Computed values

| Crystal | System | Functional | Remark | Bader charge of Ge (ground state) [e] | Bader charge of Ge (with the core hole, counting its charge) [e] | Range of the initial-state Ge 3d5/2 shifts over the like atoms (highest less lowest) [eV] |
|---|---|---|---|---|---|---|
| bare Ge(100), with buckled dimers (p(2×2)) | surface Ge atom (bonded to 3 Ge, and to O of the adsorbate; 0.6 Å below the adsorbate-free surface's top heavy atom; one of 2 alike) beside intact adsorbed O3, coverage 0.78 per nm² | r2SCAN on r2SCAN+rVV10 geometries | at best metastable, as a reacted form is lower | 0.51 | 0.30 | 0.19 |